Computed values

compound; system; method; remark; total Bader charge of the atoms that came from the gas (at the transition state) [e]; total Bader charge of the atoms that came from the gas (with the products adsorbed) [e]
OH-terminated SiO2(101) (α-cristobalite, single silanols, 4.9 OH nm⁻²); "etch step (*O)2SiF2 + NH3(g) → (*O)SiF2(NH2) + *OH (NH3 breaking the Si-O back bond; once the site has reacted with 1 HF), 1.63 nm² cell"; r2SCAN+rVV10; charges from the smooth valence density; 0.00; -0.08
(0001) surface of β-Si3N4 terminated by NH2 (6.0 nm⁻²) and NH (6.0 nm⁻²); "etch step (*N)2(*NH)SiF + HF(g) → (*N)2SiF2···*NH2 (HF adding across the Si-N back bond (to *NH); biaxially strained by +2%), 1.56 nm² cell"; r2SCAN+rVV10; charges from the smooth valence density; -0.26; -0.36